## HfO₈Ti₃ [#8], +2.4% (001) biaxial strain
HSE results
computed band gap Eg: 3.42 eV